DFT results

- zinc tin nitride (#187): PBE (remark: doubtful) density of states within about 0.2 eV of the Fermi level 0.103 states/eV per atom